Relaxed structures from a DFT study of Cu on Ga's site at the threading edge (a-type) dislocation in GaN (P63mc)

They can include metastable forms and reference structures, such as a clean host or a free molecule. Learned potentials proposed many of the starting structures, and made any amorphous part.

The defect in the dipole's cell (CuGa339N340, net moment 2 μB), relaxed in r2SCAN:
680
Lattice="27.1054 0 -0.0001 1.511 27.6512 -0.0001 0 0 10.3674" pbc="T T T"
Ga 17.973 9.804 0.002
Ga 21.074 9.768 0.002
Ga 24.166 9.848 0.002
Ga 14.911 9.943 0.001
Ga 27.195 10.045 0.001
Ga 11.895 10.132 0
Ga 19.518 12.539 0.005
Ga 22.58 12.561 0.005
Ga 16.496 12.692 0.003
Ga 25.589 12.764 0.003
Ga 13.501 12.897 0.001
Ga 1.444 13.058 0.001
Ga 10.527 13.126 0
Ga 4.452 13.267 0
Ga 7.514 13.288 -0.001
Ga 21.038 15.254 0.003
Ga 18.052 15.421 0.004
Ga 24.019 15.465 0.004
Ga 15.078 15.666 0.004
Ga 26.981 15.769 0.004
Ga 12.08 15.865 0.003
Ga 2.895 15.975 0.004
Ga 9.047 16.017 0.003
Ga 5.969 16.058 0.002
Ga 16.729 18.422 0.008
Ga 25.331 18.483 0.009
Ga 13.7 18.609 0.005
Ga 1.271 18.687 0.006
Ga 10.624 18.749 0.004
Ga 4.377 18.798 0.003
Ga 7.507 18.817 0.003
Ga 18.844 21.145 0.005
Ga 23.214 21.169 0.004
Ga 2.656 21.492 0
Ga 9.117 21.544 0
Ga 12.337 21.451 -0.001
Ga 5.892 21.56 0
Ga 17.504 23.9 0.001
Ga 24.567 23.919 0.001
N 17.977 9.814 1.947
N 21.077 9.776 1.946
N 24.17 9.857 1.946
N 14.907 9.957 1.948
N 11.878 10.148 1.945
N 27.21 10.056 1.944
N 3.034 10.379 1.924
N 8.943 10.421 1.924
N 5.988 10.653 1.901
N 19.525 12.555 1.941
N 22.573 12.576 1.94
N 16.505 12.707 1.945
N 25.579 12.778 1.942
N 13.511 12.919 1.946
N 1.434 13.071 1.939
N 10.534 13.139 1.939
N 4.437 13.296 1.931
N 7.526 13.317 1.931
N 21.037 15.275 1.926
N 18.053 15.43 1.938
N 24.015 15.474 1.937
N 15.088 15.688 1.948
N 26.969 15.787 1.945
N 12.09 15.883 1.945
N 2.883 15.993 1.942
N 9.059 16.034 1.942
N 5.969 16.071 1.941
N 19.595 18.091 1.918
N 22.463 18.111 1.918
N 16.705 18.442 1.95
N 25.351 18.499 1.949
N 13.69 18.624 1.948
N 1.279 18.698 1.947
N 4.38 18.803 1.947
N 7.51 18.822 1.947
N 10.625 18.759 1.947
N 19.521 1.526 1.953
N 16.192 1.585 1.959
N 22.858 1.571 1.958
N 12.816 1.746 1.96
N 26.252 1.726 1.96
N 2.561 1.911 1.964
N 9.421 1.927 1.964
N 5.995 2.089 1.971
N 17.882 4.276 1.954
N 21.164 4.262 1.954
N 24.473 4.334 1.957
N 14.586 4.371 1.957
N 0.731 4.496 1.96
N 11.242 4.537 1.961
N 4.168 4.709 1.97
N 7.818 4.729 1.97
N 19.524 7.007 1.952
N 22.733 7.029 1.952
N 16.323 7.074 1.952
N 25.955 7.144 1.953
N 13.121 7.214 1.954
N 2.093 7.363 1.951
N 9.892 7.416 1.952
N 5.211 7.799 1.95
N 6.78 7.809 1.951
N 18.648 21.138 1.951
N 23.408 21.16 1.95
N 15.504 21.302 1.951
N 26.568 21.344 1.951
N 12.32 21.448 1.953
N 2.674 21.484 1.953
N 9.115 21.538 1.953
N 5.898 21.552 1.953
N 17.514 23.872 1.974
N 24.557 23.887 1.974
N 14.134 24.062 1.961
N 27.959 24.081 1.961
N 4.2 24.224 1.959
N 10.807 24.211 1.959
N 7.507 24.269 1.959
N 19.352 26.448 1.957
N 22.713 26.448 1.957
N 15.938 26.634 1.96
N 26.143 26.634 1.96
N 2.445 26.815 1.96
N 12.552 26.816 1.961
N 5.832 26.969 1.964
N 9.179 26.969 1.964
N 21.031 23.577 2.055
Ga 17.853 0.659 2.577
Ga 21.189 0.658 2.577
Ga 14.473 0.824 2.586
Ga 24.584 0.821 2.586
Ga 0.888 1.001 2.59
Ga 11.085 1.005 2.589
Ga 4.308 1.172 2.588
Ga 7.68 1.174 2.588
Ga 16.218 3.432 2.586
Ga 19.52 3.371 2.584
Ga 22.829 3.416 2.586
Ga 12.882 3.587 2.588
Ga 26.185 3.563 2.588
Ga 2.483 3.751 2.594
Ga 9.499 3.77 2.593
Ga 5.995 3.968 2.594
Ga 17.908 6.117 2.589
Ga 21.134 6.101 2.589
Ga 14.686 6.214 2.589
Ga 24.374 6.172 2.589
Ga 0.529 6.331 2.589
Ga 11.449 6.377 2.589
Ga 3.819 6.532 2.591
Ga 8.175 6.554 2.592
Ga 19.519 8.842 2.594
Ga 16.4 8.912 2.595
Ga 22.65 8.863 2.595
Ga 25.758 8.978 2.596
Ga 13.323 9.057 2.595
Ga 1.701 9.187 2.596
Ga 10.291 9.247 2.596
Ga 4.611 9.555 2.589
Ga 7.378 9.572 2.589
Ga 17.977 11.642 2.597
Ga 21.057 11.6 2.597
Ga 24.133 11.684 2.597
Ga 14.944 11.798 2.595
Ga 27.152 11.896 2.594
Ga 11.946 11.999 2.593
Ga 3.007 12.199 2.593
Ga 8.973 12.242 2.592
Ga 5.988 12.408 2.592
Ga 19.508 14.363 2.599
Ga 22.578 14.384 2.598
Ga 16.497 14.537 2.596
Ga 25.583 14.606 2.595
Ga 13.524 14.767 2.594
Ga 1.437 14.901 2.594
Ga 10.53 14.971 2.593
Ga 4.446 15.1 2.595
Ga 7.507 15.122 2.594
Ga 21.036 17.046 2.597
Ga 18.049 17.237 2.597
Ga 24.021 17.28 2.597
Ga 15.131 17.534 2.597
Ga 26.936 17.622 2.597
Ga 12.117 17.721 2.594
Ga 2.859 17.816 2.595
Ga 5.952 17.893 2.594
Ga 9.053 17.858 2.593
Ga 19.828 19.849 2.583
Ga 22.23 19.869 2.583
Ga 16.981 20.27 2.593
Ga 25.083 20.321 2.593
Ga 13.862 20.457 2.588
Ga 28.218 20.523 2.589
Ga 4.306 20.631 2.59
Ga 10.694 20.591 2.589
Ga 7.504 20.652 2.59
Ga 19.192 22.933 2.598
Ga 22.874 22.951 2.599
Ga 15.766 23.13 2.588
Ga 26.314 23.167 2.589
Ga 2.562 23.315 2.588
Ga 12.433 23.283 2.588
Ga 5.865 23.386 2.589
Ga 9.144 23.374 2.588
Ga 21.031 25.507 2.559
Ga 17.604 25.714 2.579
Ga 24.467 25.726 2.579
Ga 14.206 25.899 2.587
Ga 27.885 25.914 2.587
Ga 4.168 26.065 2.588
Ga 7.506 26.113 2.588
Ga 10.837 26.054 2.588
N 17.845 0.697 4.546
N 21.197 0.697 4.546
N 14.469 0.852 4.55
N 24.587 0.854 4.549
N 19.519 3.394 4.546
N 22.829 3.442 4.547
N 16.217 3.454 4.547
N 12.888 3.604 4.549
N 26.178 3.586 4.549
N 17.912 6.125 4.542
N 21.128 6.112 4.542
N 14.71 6.217 4.542
N 24.349 6.181 4.542
N 0.448 6.325 4.539
N 11.533 6.366 4.539
N 3.562 6.492 4.52
N 8.437 6.512 4.521
N 19.516 8.841 4.539
N 16.403 8.905 4.538
N 22.644 8.862 4.538
N 13.341 9.043 4.537
N 25.742 8.969 4.536
N 1.662 9.169 4.531
N 10.333 9.225 4.532
N 4.539 9.541 4.501
N 7.453 9.557 4.502
N 17.968 11.631 4.536
N 21.056 11.594 4.536
N 24.14 11.673 4.535
N 14.939 11.783 4.537
N 27.157 11.883 4.534
N 11.943 11.979 4.537
N 3.003 12.194 4.524
N 8.979 12.236 4.524
N 5.989 12.373 4.512
N 19.5 14.349 4.529
N 22.588 14.37 4.529
N 16.494 14.528 4.534
N 25.589 14.598 4.533
N 13.518 14.748 4.539
N 1.443 14.891 4.533
N 10.524 14.959 4.534
N 4.452 15.084 4.529
N 7.5 15.105 4.529
N 21.038 17.015 4.51
N 18.085 17.247 4.524
N 23.989 17.291 4.524
N 15.151 17.519 4.542
N 26.918 17.612 4.54
N 12.122 17.709 4.541
N 2.854 17.807 4.538
N 9.05 17.849 4.538
N 5.948 17.886 4.538
N 20.24 19.861 4.532
N 21.82 19.873 4.532
N 17.137 20.251 4.549
N 24.931 20.305 4.549
N 13.907 20.451 4.549
N 28.176 20.521 4.548
N 4.293 20.634 4.546
N 10.704 20.59 4.546
N 7.502 20.655 4.545
N 5.863 23.4 4.55
N 17.599 25.742 4.548
N 24.473 25.758 4.548
N 0.888 1.031 4.553
N 11.084 1.03 4.554
N 4.313 1.206 4.559
N 7.675 1.205 4.559
N 2.471 3.767 4.557
N 9.512 3.782 4.558
N 5.996 4.028 4.571
N 19.194 22.94 4.58
N 22.874 22.96 4.58
N 15.776 23.129 4.558
N 26.305 23.171 4.557
N 2.558 23.33 4.552
N 12.436 23.293 4.552
N 9.144 23.386 4.55
N 21.032 25.577 4.555
N 14.204 25.92 4.552
N 27.886 25.941 4.552
N 4.171 26.091 4.554
N 7.505 26.134 4.553
N 10.832 26.078 4.554
Ga 4.885 7.715 5.085
Ga 7.111 7.731 5.086
Ga 19.52 1.547 5.174
Ga 16.191 1.609 5.175
Ga 22.857 1.599 5.175
Ga 12.82 1.769 5.178
Ga 26.247 1.754 5.178
Ga 2.555 1.935 5.18
Ga 9.427 1.947 5.179
Ga 5.995 2.122 5.177
Ga 17.882 4.288 5.176
Ga 21.161 4.275 5.176
Ga 14.593 4.383 5.176
Ga 24.464 4.35 5.176
Ga 0.71 4.508 5.175
Ga 11.264 4.545 5.174
Ga 4.121 4.735 5.182
Ga 7.867 4.753 5.182
Ga 19.522 7.009 5.18
Ga 22.719 7.031 5.18
Ga 16.334 7.072 5.179
Ga 25.91 7.144 5.178
Ga 13.167 7.209 5.177
Ga 1.946 7.352 5.178
Ga 10.043 7.402 5.178
Ga 17.973 9.803 5.186
Ga 21.074 9.768 5.186
Ga 24.166 9.847 5.187
Ga 14.911 9.943 5.184
Ga 27.195 10.045 5.185
Ga 11.896 10.132 5.184
Ga 3.013 10.376 5.179
Ga 8.969 10.417 5.179
Ga 5.99 10.576 5.167
Ga 19.518 12.539 5.191
Ga 22.58 12.561 5.191
Ga 16.496 12.692 5.187
Ga 25.589 12.764 5.187
Ga 13.501 12.898 5.185
Ga 1.444 13.059 5.184
Ga 10.527 13.126 5.184
Ga 4.452 13.268 5.183
Ga 7.514 13.288 5.183
Ga 21.038 15.249 5.197
Ga 18.051 15.419 5.192
Ga 24.021 15.463 5.192
Ga 15.078 15.666 5.188
Ga 26.981 15.77 5.189
Ga 12.081 15.866 5.187
Ga 2.895 15.976 5.187
Ga 9.047 16.017 5.187
Ga 5.969 16.058 5.186
Ga 19.642 18.083 5.206
Ga 22.42 18.101 5.207
Ga 16.73 18.421 5.197
Ga 25.33 18.482 5.198
Ga 13.701 18.609 5.19
Ga 1.27 18.687 5.19
Ga 10.624 18.749 5.187
Ga 4.377 18.798 5.187
Ga 7.507 18.817 5.186
Ga 18.826 21.141 5.209
Ga 23.234 21.165 5.209
Ga 15.571 21.295 5.188
Ga 26.504 21.342 5.189
Ga 2.655 21.492 5.184
Ga 9.118 21.544 5.184
Ga 12.339 21.451 5.184
Ga 5.892 21.559 5.183
Ga 21.031 23.708 5.198
Ga 17.52 23.906 5.19
Ga 24.551 23.925 5.191
Ga 14.14 24.081 5.183
Ga 27.952 24.105 5.183
Ga 4.198 24.245 5.182
Ga 10.807 24.229 5.182
Ga 7.506 24.286 5.182
Ga 19.346 26.491 5.172
Ga 22.719 26.493 5.172
Ga 15.941 26.663 5.179
Ga 26.139 26.667 5.179
Ga 2.443 26.844 5.181
Ga 12.553 26.84 5.181
Ga 5.835 26.995 5.18
Ga 9.176 26.993 5.18
N 19.521 1.527 7.139
N 16.189 1.589 7.141
N 22.86 1.575 7.141
N 12.815 1.749 7.143
N 26.254 1.729 7.143
N 2.562 1.912 7.147
N 9.42 1.927 7.148
N 17.881 4.277 7.138
N 21.165 4.263 7.138
N 24.474 4.336 7.14
N 14.585 4.373 7.141
N 0.732 4.497 7.144
N 11.241 4.538 7.145
N 19.524 7.009 7.135
N 22.733 7.03 7.136
N 16.323 7.074 7.136
N 25.955 7.145 7.137
N 13.12 7.215 7.138
N 2.093 7.363 7.135
N 9.892 7.416 7.136
N 5.211 7.799 7.134
N 6.78 7.809 7.135
N 17.977 9.816 7.131
N 21.077 9.779 7.13
N 24.17 9.859 7.13
N 14.907 9.957 7.131
N 11.878 10.148 7.129
N 27.21 10.056 7.127
N 3.034 10.379 7.108
N 8.943 10.421 7.108
N 5.988 10.653 7.084
N 19.526 12.561 7.125
N 22.573 12.582 7.125
N 16.504 12.707 7.128
N 25.58 12.778 7.126
N 13.51 12.919 7.13
N 1.434 13.07 7.123
N 10.534 13.139 7.123
N 4.437 13.296 7.114
N 7.526 13.317 7.114
N 21.037 15.294 7.115
N 18.049 15.432 7.124
N 24.02 15.475 7.123
N 15.085 15.687 7.132
N 26.972 15.785 7.129
N 12.089 15.882 7.129
N 2.885 15.992 7.126
N 9.058 16.034 7.126
N 5.969 16.071 7.125
N 19.574 18.115 7.11
N 22.485 18.132 7.109
N 16.695 18.443 7.133
N 25.362 18.501 7.132
N 13.686 18.623 7.132
N 1.284 18.697 7.13
N 4.382 18.803 7.13
N 7.51 18.822 7.131
N 10.623 18.759 7.131
N 18.593 21.154 7.129
N 23.46 21.176 7.13
N 15.492 21.301 7.138
N 26.578 21.343 7.137
N 12.315 21.449 7.137
N 2.678 21.484 7.136
N 9.114 21.538 7.137
N 5.898 21.552 7.137
N 17.5 23.889 7.149
N 24.571 23.904 7.149
N 14.13 24.064 7.142
N 27.963 24.083 7.142
N 4.201 24.225 7.142
N 10.805 24.212 7.142
N 7.507 24.27 7.142
N 19.337 26.462 7.135
N 22.728 26.462 7.135
N 15.932 26.64 7.143
N 26.149 26.639 7.143
N 2.447 26.816 7.144
N 12.55 26.817 7.144
N 5.832 26.969 7.147
N 9.179 26.97 7.147
N 5.995 2.09 7.154
N 4.168 4.71 7.153
N 7.818 4.729 7.154
N 21.031 23.638 7.171
Ga 19.912 19.942 7.703
Ga 22.145 19.959 7.703
Ga 17.849 0.666 7.77
Ga 21.194 0.665 7.771
Ga 14.471 0.828 7.77
Ga 24.586 0.825 7.771
Ga 0.889 1.002 7.773
Ga 11.084 1.006 7.773
Ga 4.308 1.173 7.772
Ga 7.68 1.175 7.771
Ga 16.217 3.434 7.77
Ga 19.52 3.373 7.77
Ga 22.831 3.419 7.771
Ga 12.881 3.588 7.772
Ga 26.186 3.565 7.772
Ga 2.483 3.752 7.777
Ga 9.498 3.77 7.777
Ga 5.995 3.968 7.778
Ga 17.908 6.118 7.773
Ga 21.134 6.102 7.773
Ga 14.685 6.215 7.773
Ga 24.374 6.174 7.773
Ga 0.529 6.332 7.773
Ga 11.449 6.378 7.772
Ga 3.819 6.532 7.774
Ga 8.175 6.554 7.775
Ga 19.519 8.844 7.778
Ga 16.401 8.913 7.778
Ga 22.65 8.864 7.778
Ga 25.758 8.979 7.779
Ga 13.323 9.057 7.778
Ga 1.701 9.187 7.78
Ga 10.291 9.247 7.779
Ga 4.611 9.555 7.773
Ga 7.378 9.572 7.772
Ga 17.978 11.645 7.78
Ga 21.057 11.604 7.78
Ga 24.132 11.687 7.78
Ga 14.944 11.798 7.779
Ga 27.152 11.896 7.778
Ga 11.946 11.998 7.777
Ga 3.007 12.199 7.776
Ga 8.973 12.242 7.776
Ga 5.988 12.408 7.776
Ga 19.51 14.373 7.781
Ga 22.576 14.394 7.781
Ga 16.497 14.538 7.78
Ga 25.584 14.606 7.779
Ga 13.523 14.766 7.778
Ga 1.438 14.9 7.778
Ga 10.529 14.97 7.777
Ga 4.447 15.1 7.779
Ga 7.507 15.121 7.778
Ga 21.036 17.087 7.77
Ga 18.053 17.249 7.78
Ga 24.018 17.291 7.78
Ga 15.128 17.534 7.78
Ga 26.939 17.622 7.781
Ga 12.114 17.72 7.777
Ga 2.862 17.815 7.779
Ga 5.952 17.892 7.777
Ga 9.052 17.858 7.777
Ga 16.981 20.27 7.785
Ga 25.082 20.32 7.785
Ga 13.858 20.457 7.773
Ga 28.223 20.523 7.774
Ga 4.307 20.631 7.774
Ga 10.691 20.59 7.773
Ga 7.504 20.652 7.774
Ga 19.151 22.937 7.809
Ga 22.913 22.957 7.809
Ga 15.757 23.129 7.772
Ga 26.322 23.166 7.773
Ga 2.565 23.316 7.771
Ga 12.43 23.283 7.771
Ga 5.865 23.387 7.772
Ga 9.143 23.374 7.772
Ga 21.031 25.554 7.781
Ga 17.596 25.724 7.773
Ga 24.476 25.736 7.773
Ga 14.203 25.9 7.772
Ga 27.888 25.916 7.772
Ga 4.169 26.065 7.772
Ga 7.506 26.114 7.772
Ga 10.836 26.055 7.772
N 17.837 0.703 9.735
N 21.205 0.704 9.735
N 14.466 0.855 9.734
N 24.59 0.857 9.734
N 0.89 1.032 9.737
N 11.082 1.031 9.737
N 4.314 1.206 9.742
N 7.675 1.206 9.743
N 19.519 3.395 9.73
N 22.832 3.444 9.731
N 16.215 3.456 9.731
N 12.887 3.605 9.733
N 26.179 3.587 9.733
N 2.471 3.768 9.741
N 9.511 3.782 9.742
N 17.912 6.126 9.726
N 21.128 6.112 9.726
N 14.709 6.218 9.726
N 24.35 6.182 9.726
N 0.449 6.325 9.723
N 11.533 6.367 9.723
N 3.562 6.492 9.704
N 8.437 6.513 9.704
N 19.516 8.841 9.722
N 16.403 8.906 9.722
N 22.644 8.862 9.722
N 13.341 9.043 9.721
N 25.742 8.97 9.719
N 1.662 9.169 9.715
N 10.333 9.225 9.716
N 4.539 9.541 9.685
N 7.453 9.557 9.685
N 17.968 11.631 9.719
N 21.056 11.593 9.719
N 24.14 11.673 9.718
N 14.939 11.783 9.721
N 27.157 11.883 9.718
N 11.943 11.979 9.72
N 3.003 12.194 9.708
N 8.979 12.236 9.708
N 5.989 12.373 9.696
N 19.5 14.348 9.712
N 22.588 14.37 9.712
N 16.494 14.528 9.719
N 25.589 14.598 9.718
N 13.518 14.747 9.723
N 1.443 14.89 9.717
N 10.523 14.959 9.718
N 4.452 15.084 9.713
N 7.5 15.105 9.713
N 21.038 17.016 9.688
N 18.085 17.247 9.711
N 23.989 17.291 9.711
N 15.148 17.517 9.726
N 26.92 17.61 9.724
N 12.12 17.708 9.725
N 2.856 17.806 9.722
N 9.049 17.848 9.722
N 5.949 17.886 9.721
N 17.128 20.247 9.743
N 24.939 20.301 9.743
N 13.901 20.45 9.734
N 28.181 20.52 9.733
N 4.294 20.634 9.73
N 10.702 20.589 9.73
N 7.502 20.655 9.729
N 15.751 23.132 9.74
N 26.328 23.174 9.739
N 2.565 23.331 9.735
N 12.429 23.293 9.735
N 5.864 23.4 9.733
N 9.142 23.386 9.734
N 21.033 25.641 9.701
N 17.593 25.746 9.739
N 24.479 25.763 9.738
N 14.201 25.922 9.737
N 27.889 25.943 9.737
N 4.173 26.092 9.738
N 7.505 26.134 9.737
N 10.831 26.078 9.738
N 5.996 4.029 9.754
N 20.244 19.869 9.753
N 21.816 19.882 9.752
N 19.102 22.944 9.757
N 22.964 22.967 9.757
Ga 4.885 7.716 10.269
Ga 7.111 7.731 10.27
Ga 19.37 26.473 10.343
Ga 22.695 26.475 10.343
Ga 19.521 1.543 10.353
Ga 16.19 1.609 10.359
Ga 22.858 1.599 10.359
Ga 12.82 1.77 10.362
Ga 26.248 1.754 10.362
Ga 2.556 1.936 10.363
Ga 9.426 1.948 10.363
Ga 5.995 2.122 10.361
Ga 17.882 4.287 10.359
Ga 21.162 4.274 10.36
Ga 14.592 4.384 10.359
Ga 24.465 4.351 10.36
Ga 0.711 4.509 10.359
Ga 11.263 4.545 10.358
Ga 4.122 4.735 10.366
Ga 7.867 4.753 10.366
Ga 19.522 7.009 10.364
Ga 22.719 7.031 10.363
Ga 16.334 7.072 10.363
Ga 25.911 7.144 10.362
Ga 13.167 7.21 10.361
Ga 1.946 7.352 10.362
Ga 10.043 7.402 10.362
Ga 3.013 10.376 10.363
Ga 8.969 10.417 10.363
Ga 5.99 10.576 10.351
Ga 19.646 18.103 10.358
Ga 22.416 18.122 10.358
Ga 15.57 21.296 10.363
Ga 26.505 21.342 10.364
Cu 21.032 23.639 10.355
Ga 14.132 24.082 10.366
Ga 27.959 24.106 10.366
Ga 4.201 24.246 10.365
Ga 10.804 24.23 10.365
Ga 7.506 24.287 10.365
Ga 15.943 26.664 10.362
Ga 26.138 26.669 10.362
Ga 2.444 26.845 10.364
Ga 12.553 26.841 10.364
Ga 5.835 26.995 10.364
Ga 9.175 26.994 10.364
